Simulation summary

crystal	system	theory	d(B–Si) at the TS (bond formed) [angstrom]	d(H–Si) at the TS (bond formed) [angstrom]	TS bond length of the B–H bond that is cleaved [angstrom]	lower limit of the transition-state imaginary frequency [cm^-1]
otherwise H-covered 3C-SiC(001)-2×1	reaction BH3(g) → BH2* + H* (dissociative adsorption) at the two atoms of one dimer (bare Si and bare Si), 1.52 nm² cell	r²SCAN+rVV10	2.02	2.53	1.25	247